First-principles data

At the PET-OMat-S (machine-learned potential) level, WTl$_2$Cl$_4$Br$_2$ (#12) shows a softest optical mode frequency at q = 0 (negative if unstable) of 16.92 cm-1.
According to r2SCAN+rVV10, P substituting for O (site 1 of 4) in Sr2GeO4 (P21/c) (1 in 16) has a substitution energy E$_{sub}$ of 5.90 eV.